Simulation summary

## Ir3 Te8 in No. 148
DFT-r2SCAN results
shear modulus: 55 GPa
Young modulus: 133 GPa

## Sc3RuBr4 in Pnma
DFT-r2SCAN results
net magnetic moment μ: 0.00 Bohr magnetons per atom

## Cu2 F6 Ti1 in No. 136
DFT-r2SCAN results
ρ: 4.35 g/cc
cohesive energy: 4.50 eV/atom

## Fe1 O10 Ta1 Ti3 in No. 74, ion: O, by: vacancy, directions: 1
a learned potential (on structures that it relaxed and DFT didn't) results
remark: here with no correction for the supercell's size
O vacancy migration barrier along the lowest-energy path (machine-learning potential): 0.02 eV

## MnPdHg in I4mm
DFT-r2SCAN results
ρ: 11.93 g/cc
energy relative to competing phases: 96 meV atom⁻¹
cohesive energy: 2.86 eV/atom
D(E_F): 0.32 per eV per atom

## Ni5Cr2O8 in P-3
DFT-r2SCAN results
compression modulus: 210 GPa

## Na23AuSi12O36 in P1
DFT-HSE06 results
calculated energy band gap: 5.24 eV

## Mn8Ga2Al7Sn in Cmcm
DFT-r2SCAN results
net magnetic moment μ: 0.00 Bohr magnetons per atom